optB88-vdW gives platinum-site antimony (Sb$_\text{Pt}$) (site 4 of 4) in ordered PtS$_{0.75}$Se$_{1.25}$ (P3m1) (substituted fraction x = 1/12) a density of states N(E) averaged over approximately E$_F$ ± 0.4 eV of 0.214 states/eV per atom.